Formula & Case & Functional & Remark & Piezoelectric tensor component d$_{33}$ [pm/V] & Piezoelectric tensor component d$_{31}$ [pm/V] & Piezoelectric tensor component d$_{15}$ [pm/V] & Thin-film piezoelectric coefficient d33,f along c, substrate-clamped [pm/V] \\
\hline
wurtzite AlN with Mg and Zr substituting for 25% and 25% of all cations, respectively, and successively filling neighboring (0001) planes & no external stress, supercell composition Al$_{24}$Mg$_{12}$Zr$_{12}$N$_{48}$, one polar domain & r2SCAN+rVV10 & this method missed its lab check & 11.5 & -4.9 & -7.6 & 6.57 \\